Computed values

formula	symmetry	method	mean density of states in a window of roughly ±0.4 eV centred on EF [states/eV per atom]
Ti7C3N4	R3m	GGA-PBEsol	0.313